DFT results

Calculations on the complex formed by Li on the Ga site and Mn on the Ga site in wurtzite GaN (charge 0, spin 1, about Cs symmetry, nucleus: Ga with 4 N at 1.93 to 2.01 Å, 3.2 Å from the atom with the most spin, mean of 2 alike) with PBEsol on HSE06 geometries (remark: the isotropic part lacks core polarization) yield an A_iso(⁶⁹Ga) of 28.8 MHz and a Ga-69 dipolar hyperfine constant A_dip (A∥ = A_iso + 2A_dip) of 2.54 MHz.